Q: What does PW91 give for Ir₂LiNaO₁₂Sr₆ (space group R32) (remark: doubtful: it includes the strain energy of another functional's geometry)?
A: The mixing energy relative to LiSr₃IrO₆ and NaSr₃IrO₆ in the R3̄c structure is 1.380 meV per atom.